Simulation summary

According to HSE06, Cl_O in a-HfO₂ between ruthenium electrodes with (0001) surfaces (8.6 Å from the electrode's outer plane at interface 1, in the amorphous HfO2, at a site bonded to 3 Hf, 10.5×10¹³ per cm²) (remark: one site in one model; run without spin) has a Bader electron transfer from the defect to the electrode of 0.39, a d(Cl–Hf), shortest bond of the Cl atom of 2.600 Å and a Q_Bader(Cl) of -0.73 e.
At the LAK level, niobium on hafnium's site in a stack of monoclinic HfO₂(010) sandwiched between Mo(110) electrodes (2.4 Å from the electrode's outer plane at interface 1, at a site bonded to 1 Mo + 5 O, 9.4×10¹³ per cm²) (remark: one site in one model; includes another atom's leaving its site) shows a Bader electron transfer from the defect to the electrode of -0.49 and a Q_Bader(Nb) of 1.68 e.
At the r²SCAN level, Si substituting for Zr in a stack of amorphous ZrO₂ sandwiched between TiN(001) electrodes, with 5.2 nm⁻² of excess O (2.5 Å from the electrode's outer plane at interface 1, at a site bonded to 1 N + 6 O, 8.6×10¹³ per cm²) (remark: one site in one model) shows a Bader electron transfer from the defect to the electrode of -0.15, a d(Si–O), shortest bond of the Si atom of 1.630 Å and a Q_Bader(Si) of 3.31 e.